Simulation summary

Crystal	Case	Method	Remark	Energy shift of the bands in cation layer 1 upon defect formation (EF set to zero) [eV]	Energy shift of the bands in cation layer 2 upon defect formation (EF set to zero) [eV]	Energy shift of the bands in cation layer 3 upon defect formation (EF set to zero) [eV]	Energy shift of the bands in cation layer 4 upon defect formation (EF set to zero) [eV]	Energy shift of the bands in cation layer 5 upon defect formation (EF set to zero) [eV]	Energy shift of the bands in cation layer 6 upon defect formation (EF set to zero) [eV]
a shorted capacitor of wurtzite Al0.67Sc0.33N (0001) between Ti-ended TiN(111) electrodes	8 cation planes thick, ordered alloy with zigzag chains of the rarer cation, rock-salt TiN strained to fit the film, abrupt single-domain model, polarized from bottom to top, with one N moved from the film's outermost layer into the electrode at the bottom interface, one per 55 Å², neutral cell, planes counted from the interface that the polarization points away from	r²SCAN+rVV10	not checked against measurements; the electrode is strained by up to 5.6%	0.09	-0.06	-0.07	-0.03	-0.01	-0.02